First-principles data

| formula | space group | functional | bandwidth of hyperbolic dispersion [eV] | avg. Im ε_inter for λ from 800 to 2500 nm |
|---|---|---|---|---|
| Au₃Sb₂ | R-3m, rhombohedral | DFT (r2SCAN) | 0.00 | 64 |
| Ga₅Al | Cmmm, orthorhombic | DFT (r2SCAN) | 0.00 | 69 |
| Ba₂MgPd₄Sb₃ | P-4m2, tetragonal | DFT (r2SCAN) | 0.00 | 24 |
| La₈PtCu₂ | C2/m, monoclinic | DFT (r2SCAN) | 0.00 | 52 |
| YSc₃Zn₈ | P3m1, trigonal | DFT (r2SCAN) | 0.00 | 44 |
| SrIn₅Ga₂ | Immm, orthorhombic | DFT (r2SCAN) | 0.00 | 58 |
| Y4Se3 | R-3m | r2SCAN+rVV10 | 0.00 | 42 |
| ScAg₂Zn₆ | Immm, orthorhombic | DFT (r2SCAN) | 0.00 | 52 |
| La₂Ni₄PtSb₃ | P-4m2, tetragonal | DFT (r2SCAN) | 0.00 | 28 |
| LaY₂Al₂ | P4/mbm, tetragonal | DFT (r2SCAN) | 0.00 | 40 |
| Y₂Sc | I4/mmm, tetragonal | DFT (r2SCAN) | 0.00 | 25 |
| Sr₂Cu₄ZnGa₃ | P-4m2, tetragonal | DFT (r2SCAN) | 0.00 | 35 |
| Y₂Ga₈Al | P4/mmm, tetragonal | DFT (r2SCAN) | 0.00 | 71 |
| Sc6Rh5Zn | Immm | DFT (r2SCAN) | 0.00 | 45 |
| SrPdAl | P4/nmm, tetragonal | DFT (r2SCAN) | 0.08 | 25 |
| Y6Rh2AsTe3 | C2/m | r2SCAN+rVV10 | 0.00 | 12 |
| Sc₂MgPd₂ | Immm, orthorhombic | DFT (r2SCAN) | 0.00 | 34 |
| CuPtSnS₄ | Imma, orthorhombic | DFT (r2SCAN) | 0.00 | 7.2 |
| Mg3Pd2Ga | P4/mmm | DFT (r2SCAN) | 0.00 | 42 |
| BaCa₂Zn₆ | P6/mmm, hexagonal | DFT (r2SCAN) | 0.00 | 35 |
| MgCu2Zn3 | P63/mmc | DFT (r2SCAN) | 0.00 | 38 |
| Sc₃Ni₄Al₂ | C2/m, monoclinic | DFT (r2SCAN) | 0.00 | 33 |
| Sc₃Ni₈Al | R3m, rhombohedral | DFT (r2SCAN) | 0.00 | 48 |
| PrNi | Cmcm, orthorhombic | DFT (r2SCAN) | 0.00 | 30 |
| AuBi2Se | R-3m | r2SCAN+rVV10 | 0.00 | 38 |
| ScMgPd | P-62m, hexagonal | DFT (r2SCAN) | 0.00 | 43 |
| MgZnAl₃ | P2₁/m, monoclinic | DFT (r2SCAN) | 0.00 | 93 |
| Y₄Rh₃Ga₁₆ | P4/mmm, tetragonal | DFT (r2SCAN) | 0.00 | 33 |
| Sr2Pd2Cu | Immm | DFT (r2SCAN) | 0.00 | 21 |
| CaBi3 | Cmcm | r2SCAN+rVV10 | 0.00 | 48 |
| YIrZn | P-62m, hexagonal | DFT (r2SCAN) | 0.00 | 40 |
| Sc₅Ir₄Ag | P4/mmm, tetragonal | DFT (r2SCAN) | 0.00 | 53 |